{"compound": "lithium silver antimonide (Li2AgSb)", "space_group": "Cmcm, No. 63", "system": "(001) in-plane biaxial strain of +1.6%", "method": "DFT (PBE)", "lowest zone-center optical phonon frequency (negative if imaginary) [cm-1]": 22.51}